Calculated properties

formula	symmetry	system	functional	force from third-order IFCs as % of that from second-order IFCs at classical thermal displacements	four-phonon scattering as a percentage of all scattering of heat-carrying phonons	wave-like tunneling share of κ$_L$ in percent
Ag2ZnSnTeS3	Cm, monoclinic	at 300 K	r2SCAN+rVV10	23	36	16
delafossite CuGaO$_2$	-	temp. 300 K	r²SCAN	16	14	0.00
YBi$_2$O$_4$Br	No. 123	temp. 300 K	r²SCAN	15	13	3
ZnAlAsSe	R3m	at 300 K	r²SCAN	18	11	0.00
La$_4$NiCo$_3$O$_{12}$	No. 2	temp. 300 K	r2SCAN+U	15	7	14
Mn$_3$SiO$_4$F$_2$	No. 62	temp. 600 K	r2SCAN+U	23	15	37
Zn2P2S6	R-3	at 300 K	r2SCAN+rVV10	15	11	15
CrSb$_3$(PO$_4$)$_6$	No. 146	temp. 300 K	r2SCAN+U	13	26	28
PbGa$_2$O$_4$	No. 40	temp. 300 K	r²SCAN	18	27	25
AlCl3 (aluminium trichloride)	C2/m	at 300 K	r2SCAN+rVV10	15	6	3
ThSe3	P21/m	at 300 K	r2SCAN+rVV10	19	20	2
ordered Ba$_{0.25}$Sr$_{0.5}$Ca$_{0.25}$Te	No. 10	temp. 300 K	r2SCAN+rVV10	20	11	4